Within r²SCAN+rVV10, the (113) surface of SbTe3 [No. 123] is found to have a surface energy σ of 0.33 J/m2.

Within r²SCAN+rVV10, the (11-1) surface of RuAsTe [No. 14] is found to have a surface energy σ of 1.45 J/m2.

The (100) surface of As2O5 [P41212] (another cut) was studied in r²SCAN+rVV10, where its surface energy σ equals 0.96 J/m2.

Within r²SCAN, the (001) surface of Ti2Bi [I4/mmm] is found to have a surface energy σ of 0.44 J/m2.

Within r²SCAN, the (10-12) surface of C6N16 [No. 176] is found to have a surface energy σ of 0.05 J/m2.

Within GGA-PBEsol, the (312) surface of Ti2Si [I4/mcm] is found to have a surface energy σ of 2.43 J/m2.

The (001) surface of Pd4AuB [No. 12] was studied in r²SCAN, where its surface energy σ equals 1.49 J/m2.

The (310) surface of Sc12Co6Al [No. 204] was studied in r²SCAN, where its surface energy σ equals 1.52 J/m2.

Within r²SCAN, the (221) surface of Gd3MgO [Pm-3m] is found to have a surface energy σ of 1.00 J/m2.

Within r²SCAN, the (11-22) surface of W5N6 [P63/mcm] is found to have a surface energy σ of 2.75 J/m2.

Within r²SCAN+U, the (100) surface of Ba2MnO3 [C2/c] is found to have a surface energy σ of 0.74 J/m2.

Within r²SCAN, the (010) surface of Zr3GaN [No. 63] is found to have a surface energy σ of 2.18 J/m2.

The (02-21) surface of Zr6Ti12O [No. 166] was studied in r²SCAN, where its surface energy σ equals 1.96 J/m2.

Within r²SCAN, the (100) surface of Ba4NdIr3O12 [C2/m] is found to have a surface energy σ of 0.91 J/m2.

Within r²SCAN, the (010) surface of NaGeTe2 [No. 2] is found to have a surface energy σ of 0.29 J/m2.

The (101) surface of Zn2GeSiN4 [No. 4] was studied in r²SCAN, where its surface energy σ equals 1.91 J/m2.

The (114) surface of Hf4MoIr3 [No. 139] was studied in r²SCAN, where its surface energy σ equals 2.23 J/m2.

Within r²SCAN+U, the (100) surface of K2WO4 [No. 12] is found to have a surface energy σ of 0.28 J/m2.

The (001) surface of Hf4N5 [No. 87] was studied in r²SCAN, where its surface energy σ equals 1.40 J/m2.

Within r²SCAN, the (31-1) surface of PdS2 [No. 15] (remark: may be polar) is found to have a surface energy σ of 0.74 J/m2.

Within r²SCAN+rVV10, the (11-3) surface of double perovskite Sr2LuBiO6 is found to have a surface energy σ of 1.46 J/m2.

Within r²SCAN, the (001) surface of CuAl5S8 [No. 111] (remark: may be polar) is found to have a surface energy σ of 0.55 J/m2.

Within r²SCAN, the (10-13) surface of Tl2Se [P-3m1] (remark: perhaps lowered by a distortion) is found to have a surface energy σ of 0.15 J/m2.

Within r²SCAN, the (010) surface of InSb(P2O7)2 [No. 33] (remark: perhaps lowered by a distortion) is found to have a surface energy σ of 0.92 J/m2.